| Crystal | Symmetry | Case | Theory | Remark | Result |
|---|---|---|---|---|---|
| Ni3InSn2 | P6/mmm | (0001) in-plane biaxial strain of +1.5% | r2SCAN | - | minimum optical phonon frequency ω_min at the Γ point (imaginary modes negative) 87.53 cm^-1 |
| LaY2Si6 | R-3m | - | r2SCAN | - | formation energy per atom -0.58 eV/atom |
| Ga3B2P5 | R3m | - | PET-OMat-S (machine-learned potential) | - | arithmetic mean of the Voigt and Reuss shear moduli 63.57 GPa; polycrystalline Young's modulus (Hill) 157.0 GPa; stiffness matrix element C11 179.5 GPa; stiffness matrix element C12 51.24 GPa; stiffness matrix element C13 49.52 GPa; stiffness matrix element C33 234.9 GPa |
| SrGa2O4 | P21 | - | PBEsol | - | formation energy per atom -2.28 eV/atom |
| B3N2P | I-4m2 | +0.75% biaxial strain in the (110) plane | PET-MAD-S 1.6 (machine-learned potential) | - | volume 7.7 Å³ per atom |
| Zn5AgSi | P4/mmm | - | r2SCAN | - | resistivity ρ at 300 K 11.3 μΩ cm |
| BaWF6 | Fm-3m | ε_[001] = -1%, uniaxial | PBEsol | doubtful: the average over energy may be far from the value at the Fermi level itself, and can even change the other way | N(E) within ~0.2 eV of EF 1.913 states/eV per atom |
| Ba2Ca2SbTe2Cl | I4/mmm | - | PET-MAD-S 1.6 (machine-learned potential) | - | arithmetic mean of the Voigt and Reuss shear moduli 18.53 GPa; polycrystalline Young's modulus (Hill) 46.12 GPa; stiffness matrix element C11 77.64 GPa; stiffness matrix element C12 13.11 GPa; stiffness matrix element C13 10.00 GPa; stiffness matrix element C33 54.14 GPa |
| CsRbCd2P2 | P4mm | - | PBEsol | - | volume 27.8 Å³ per atom |
| AlRh2NiC | P4/mmm | - | MACE-MPA-0 (machine-learned potential) | - | minimum optical phonon frequency ω_min at the Γ point (imaginary modes negative) -86.78 cm^-1 |
| CdZn3GeO6 | R3m | - | LDA | - | calculated band gap 0.00 eV |
| Sb2S2Se | R-3m | (0001) in-plane biaxial strain of -1.5% | rVV10 | without LO-TO splitting | highest phonon wavenumber at q = 0 (without LO–TO splitting) 268 cm^-1 |